Calculated properties

formula & system & functional & remark & result \\
\hline
a free-standing (100) film of 3 cation layers cut from tetragonal (P42/nmc) ZrO2 & indexed on a 3.6 × 3.6 × 5.2 Å cell, bare & HSE06 on r2SCAN+rVV10 geometries & not checked against measurements & energy of the crystal that it was cut from relative to the bulk monoclinic (P21/c) phase 95.3 meV per cation \\
methylated amorphous SiO2 (a model of SiOCH), with 2.8 Si-CH3 and 1.4 OH per nm² & reaction O-H* + Ru(acac)3 → O-Ru(acac)2* + Hacac (Ru(acac)3 = tris(acetylacetonato)ruthenium) at a full inhibitor layer of (dimethylamino)trimethylsilane (bound by SiMe3(NMe2) + H* → SiC3H9* + C2H7N; 0.7 per nm²), 1.45 nm² cell & optB88-vdW//r2SCAN+rVV10 & not checked against measurements; an unconfirmed saddle; one patch of a glass that a learned potential made; the slab may have a lower form & transition-state energy (relative to the separated reactants) 0.20 eV \\
an As dangling bond (backed by one As, one Ga and one In) near the interface of Al2O3 on As-terminated In0.5Ga0.5As(001) & 1.4 Å into the In0.5Ga0.5As from interface 2, the lower As-terminated (001) face of In0.5Ga0.5As against Al2O3, total charge 0, reaction: As-H → bare As + H in a nearby bond & DFT-HSE06 & one path at one site in one model; the bonds that change differ from those named; the reactants have a lower arrangement; not checked against measurements & energy of the initial state relative to the neutral passivated site alone 0.33 eV \\
reaction ZrOI$_{2}$⁺(g) → ZrOI(g) + I⁺(g) & - & ωB97M-V//ωB97X-D3(BJ) & not checked against measurements; includes a large, rough spin-orbit shift & dissociation energy at 0 K 4.69 eV \\
NH-covered Si-terminated TiSi(210) surface (cell axes b < c < a) & supercell area of 0.97 nm² & r2SCAN+rVV10//rev-vdW-DF2 & not checked against measurements & mean formation energy per adsorbate (1.0 per nm², against NH3(g) and H2(g)) -0.93 eV; mean formation energy per adsorbate (4.1 per nm², against NH3(g) and H2(g)) -0.84 eV; mean formation energy per adsorbate (6.2 per nm², against NH3(g) and H2(g)) -0.73 eV; mean formation energy per adsorbate (8.2 per nm², against NH3(g) and H2(g)) -0.70 eV; mean formation energy per adsorbate (9.2 per nm², against NH3(g) and H2(g)) -0.62 eV; mean formation energy per adsorbate (10.3 per nm², against NH3(g) and H2(g)) -0.55 eV \\
Ni-site vacancy at the Al/Ni-terminated surface of the CsCl-type NiAl(211) slab & surface reconstruction not considered & RPBE + transition-state theory with r2SCAN vibrations & the same calculation in r2SCAN missed its lab check on pure metals' adatoms; a lower path may exist & log10 of the defect's own diffusion coefficient in cm²/s at 300 °C (across [01-1]) -17.8; log10 of the surface mass-transport diffusivity δD in cm³/s at 100 °C (across [01-1], stoichiometric crystal) -39.2; log10 of the surface mass-transport diffusivity δD in cm³/s at 300 °C (across [01-1], stoichiometric crystal) -28.2; log10 of the surface mass-transport diffusivity δD in cm³/s at 400 °C (across [01-1], stoichiometric crystal) -25.1 \\
gas-phase reaction e + GeBr$_{3}$I → GeBr$_{3}$ + I⁺ + 2e & - & B2GP-PLYP-D3(BJ)//ωB97X-D3(BJ) & not checked against measurements & thermochemical threshold energy at 0 K 12.72 eV \\
the reaction CH2CC* → CHCC* + H* on Si-terminated CoSi2(111) & - & r2SCAN+rVV10//rev-vdW-DF2 & not checked against measurements & reaction energy (each species adsorbed separately) 0.25 eV \\
O interstitial in amorphous In-Ga-Zn-O (In:Ga:Zn = 1:4:1) & local structure when q = 0: peroxide unit, one O bound to Ga/Ga at 1.92/1.95 Å, the other to Zn/In at 2.07/2.25 Å & HSE06 (relaxed in HSE06) & a learned potential made the glass; not checked against measurements, and a related check on crystals missed; one site in one model & transition level below conduction band (0/-1) 1.25 eV; transition level below conduction band (-1/-2) 1.56 eV; transition level above valence band (0/-2) 1.84 eV; transition level above valence band (0/-1) 2.00 eV; transition level above valence band (-1/-2) 1.69 eV \\
polar orthorhombic (Pca21) HfO2 with Y on 6.25% of the cation sites and compensating vacancies on 1.56% of the O sites & stress-free, one quasi-random Hf30Y2O63 cell, uniform polarization reversal with the polar and spacer layers swapping roles & r2SCAN+rVV10 & this method missed its lab check; another path to the same state is lower; real films switch at far lower fields & intrinsic coercive field from the path's steepest slope (forward) 17.4 MV/cm; intrinsic coercive field from the path's steepest slope (backward) 14.9 MV/cm \\
freestanding (100)-oriented HfO$_{2}$ thin film 6 cation layers thick, cut from the ferroelectric orthorhombic Pca2_1 phase & polar axis: c, adsorbed NH$_{3}$: 2 per face, cell area: 25 Å² & r2SCAN+rVV10 & not checked against measurements; it may have no barrier to the lower form; sensitive to the arrangement of H; only metastable; the k-mesh can miss a band edge & electron affinity (from the bulk band edge, mean of both faces) -0.27 eV \\
dipolar dissociation (DD) channel e⁻ + RhOI$_{2}$ → I⁻ + [RhOI]⁺ + e⁻ (gas phase) & - & B2GP-PLYP-D3(BJ)//ωB97X-D3(BJ) & not checked against measurements; a ground state's spin is unsure & thermochemical threshold energy at 0 K 8.54 eV \\
gaseous AuCl(PMe3) & name: chloro(trimethylphosphine)gold & B2GP-PLYP-D3(BJ)//ωB97X-D3(BJ) & not checked against measurements; the ion is at best metastable; a dipole-bound anion wouldn't show in this basis & adiabatic electron affinity (the anion is in loosely held pieces) -0.75 eV \\
dissociation of adsorbed MoCl$_{5}$ into adsorbed MoCl$_{4}$ and Cl on C$_{2}$H$_{5}$-precovered Mo(110) (3.6 C$_{2}$H$_{5}$ per nm²) & supercell area of 1.12 nm² & r2SCAN+rVV10//rev-vdW-DF2 & the same calculation in rev-vdW-DF2 missed its lab check on clean surfaces' barriers; the layer rearranges into a higher form than its reference, and a lower one may exist; it may split as it lands; only an estimate, as no saddle converged; further bonds break past the saddle & activation barrier from the adsorbed reactant 0.15 eV \\
amorphous In-Ga-Zn oxide (In:Ga:Zn = 3:2:1) & O atom (bonded to 3 In at 2.00 to 2.16 Å) (the lower in coupling of 2 such), defect-free, quenched sample 1 & DFT-r2SCAN & such values missed their lab check; a learned potential made the glass & quadrupole coupling C_Q of ¹⁷O 5.18 MHz; field-gradient asymmetry η 0.49 \\
O-site Cl in amorphous In-Ga mixed oxide ([In]:[Ga] = 2:1) & averaged over sites, E$_{F}$ = CBM, ½Cl$_{2}$ and ½O$_{2}$ references & HISS & a learned potential made the glass; not checked against measurements; some sites trap no further electrons; some of its traps are shallow in r2SCAN, and may ionise in a larger cell & formation energy (charge -1) 3.68 eV \\